## 4H-SiC, Ag_Si defect, 4H polytype, charge 0, spin 3/2, on the hexagonal site of Si, about C3v symmetry, nucleus: C with 3 Si at 1.85 Å and 1 Ag at 2.15 Å, 2.15 Å from the atom with the most spin, mean of 4 alike
r²SCAN on HSE06 geometries results
remark: in a test radical the isotropic part was over 25% off the all-electron value
isotropic ¹³C hyperfine coupling constant: 23.3 MHz
dipolar ¹³C hyperfine coupling constant T (A∥ = a_iso + 2T): 13.0 MHz

## C (space group Fd-3m), Be on C's site next to Ge on C's site, charge -1, spin 1/2, about C3v symmetry, nucleus: C with 4 C at 1.53 to 1.56 Å, 3.77 Å from the atom with the most spin, mean of 3 alike
DD-PBE0 on HSE06 geometries results
isotropic ¹³C hyperfine coupling constant: 19.1 MHz
dipolar ¹³C hyperfine coupling constant T (A∥ = a_iso + 2T): 2.94 MHz
Voronoi spin population of the atom: 0.025 electrons